We ran LDA on the (11-20) facet of rhombohedral LaSSeY (R3m, no. 160) (film thickness 16.1 Å) and found that its density of states within about 0.2 eV of the Fermi level is 0.577 states/eV per atom.
When Cr substituting for V (6-fold site) in V3Mo3B4 (C2) (1 in 9) is calculated with rMS-RPBEl, the density of states within about 0.4 eV of the Fermi level is 0.453 states/eV per atom.
We ran Stillinger-Weber (force field) on the (100) facet of orthorhombic Cd2SeTe2Zn (Cmc2_1, no. 36) (film thickness 13.2 Å) and found that its surface energy is 0.6 J/m2.
When rhombohedral NiPt3Sc4Se14 (R-3m, no. 166) is calculated with LDA (remark: doubtful: it includes the strain energy of another functional's geometry), the energy of mixing from Sc2Ni2Se7 and Sc2Pt2Se7 in the Fd-3m structure is 4.636 meV/atom.
When the (110) facet of FeB-type zirconium monogermanide (film thickness 5.1 Å) is calculated with PBEsol, the surface energy is 1.6 J/m2.
When KBe4As3 (P4/mmm) is calculated with HSE12s, the theoretical widest gap near the Fermi level is 0.997 eV and the theoretical gap between filled and empty levels is 0.997 eV.
We ran r²SCAN on a neutral N interstitial in Ba6RhPd2Au (R3) (30-atom cell) and found that its largest shift of a host atom is 0.382 Å.
When the (100) facet of tetragonal cadmium selenide (P4_2/mnm, no. 136) (film thickness 11.1 Å) is calculated with r²SCAN, the ionization potential is 6.0 eV. Experiment gives CdSe (P63mc) an ionisation energy of 6.65 eV.
When the (110) facet of tetragonal NbNi2Zn3 (P4/mmm, no. 123) (film thickness 8.1 Å) is calculated with HSE06 (remark: doubtful: it includes the strain energy of another functional's geometry), the surface energy is 1.7 J/m2.
We ran HSE06+D3(BJ) on a two-dimensional structure of orthorhombic InSbTe3 (Pnma, no. 62) (4L) and found that its electron effective mass is 0.29 m_e.
When the (010) facet of orthorhombic CdHg2S3 (Imm2, no. 44) (film thickness 12.4 Å) is calculated with HSE06, the surface energy is 0.2 J/m2.
We ran EAM (force field) on the (100) facet of tetragonal AlCu2Ni (I4/mmm, no. 139) (film thickness 7.0 Å) and found that its surface energy is 1.5 J/m2.